First-principles data

Crystal, Symmetry, Theory, Result
monolayer PtO2 stacked on monolayer GaSe, -, r2SCAN+rVV10, binding energy 15.0 meV/Å²; spacing 3.04 Å; interface dipole 0.165 eV
"interface of AlAs1−xSbx (x = 0.25) with In0.375Al0.625As0.6875Sb0.3125, strained to In0.25Al0.75As (001)", -, HSE06+SOC, electron barrier from the first layer into the second 0.121 eV; hole barrier from the first layer into the second -0.442 eV; calculated first layer's gap 1.61 eV; calculated second layer's gap 1.29 eV
YBiHf2O8, P2, DFT (r2SCAN), density 8.36 g/cm³; energy above competing phases 40 meV/atom; cohesive energy 6.45 eV/atom
film of BaF2(110) (Fm-3m) on MgSe2(100) (Pa-3), -, r2SCAN+rVV10, work of separation 0.612 J/m²; shortest distance across 1.91 Å; interface dipole -1.50 eV